First-principles data

We ran LAK on r2SCAN geometries on crystalline Si3Ge (P-4m2) with 7.5×10²⁰ cm⁻³ of Ga impurities at 6.25% Ge-site occupancy (ordered alloy, periodically repeated neutral dopants, lattice constants fixed at the undoped r2SCAN values, no SOC) (remark: the same calculation in HSE06 missed its lab check) and found that its m*_opt along c (rigid-band model of the undoped host at the same hole density) is 0.359 m_0 and its optical effective mass perpendicular to the c axis of the undoped host in the rigid-band approximation at the same hole concentration is 0.358 m_0.

We ran r2SCAN on N-decorated O vacancy near the interface of amorphous HfO2 on amorphous InGaZn4O7 (d_int = 1.8 Å (in a-InGaZn4O7, from interface #1)) (remark: one site in one model; a lower structure may be missing; includes a wider rearrangement of the stack; not checked against measurements) and found that its dissociation energy for release of a free N atom, defect charge q = +2 in both initial and final states is 2.00 eV, its binding energy Eb referenced to an isolated N atom, positive for a bound state, for the Fermi level at the valence band maximum of amorphous InGaZn4O7 is 4.11 eV and its binding energy of N relative to a free N atom (positive if bound), Fermi level at midgap of amorphous InGaZn4O7 is 2.79 eV.

When the reaction (Cp)* → CHCHCHCHCH* on Al-terminated θ-CuAl2(001) is calculated with r2SCAN+rVV10//rev-vdW-DF2 (remark: the same calculation in rev-vdW-DF2 missed its lab check), the activation energy from the adsorbed reactant is 1.49 eV.

When Ir growth on the Ir(111) surface by thermal ALD with CpIr(CO)2/NH3/H2 cycles (doses: 10 Pa for 2 s then 100 Pa for 10 s then 100 Pa for 10 s, with 5 s purges) is calculated with a mean-field microkinetic model on r2SCAN+rVV10//rev-vdW-DF2 (worse than guessing on published processes) (remark: this model missed its lab check; the precursor already loosens a ligand as it lands; the model has no sink for the precursor's carbon, so any that stays limits growth; near this end, the cycles swing, perhaps falsely, and their mean is taken), the lower limit of the ALD temperature window (scanned from 50 to 400 °C) is 300 °C.